Calculated properties

compound & symmetry & system & method & remark & result \\
\hline
Ni5Tl & Cmmm, No. 65 & - & DFT-HSE06 & doubtful: the cell isn't fully relaxed & volume 13.4 Å³/atom \\
Rh2PtCuAl4 & R-3m, No. 166 & - & PET-OMat-S (machine-learned potential) & - & volume 13.7 Å³/atom \\
Ta6MoRh & Cmmm, No. 65 & - & DFT-HSE06 & - & density of states within about 0.2 eV of the Fermi energy 0.573 states/eV per atom \\
barium indate & P4/mmm, No. 123 & - & TM & - & ΔE_f -2.18 eV/atom \\
Ti6InSi & P-6m2, No. 187 & - & DFT-r2SCAN & - & volume 16.7 Å³/atom \\
NaLi2YP2 & P-3m1, No. 164 & - & PET-OMat-S+D3(BJ) (machine-learned potential) & - & ΔE_f -1.01 eV/atom \\
Mg9InAl2 & P4/mmm, No. 123 & - & DFT-PBEsol & - & density of states within about 0.4 eV of the Fermi energy 0.417 states/eV per atom \\
K6Ag2IBr3 & C2 & - & rev-vdW-DF2 & doubtful & harmonic average of the effective mass of holes over crystal directions 1.793 mₑ \\
ordered PbS0.2Se0.2Te0.6 & R3m, No. 160 & - & MACE-MPA-0 (machine-learned potential) & doubtful: it relaxed to a cell whose proportions differ from the given one's by over 8% & volume 42.7 Å³/atom \\
Fe4ZnGa3Al4 & Imm2, No. 44 & - & DFT-PBEsol & - & calculated E_gap 0.00 eV \\
Mg6Ga2N & Fm-3m, No. 225 & - & DFT-r2SCAN & without LO-TO splitting & highest optical phonon frequency at Γ 499 cm^-1 \\
Li2SnBr6 & R-3, No. 148 & under 4 GPa & r2SCAN+D3(BJ) & - & lowest zone-centre optic mode frequency (negative when imaginary) 86.82 cm^-1 \\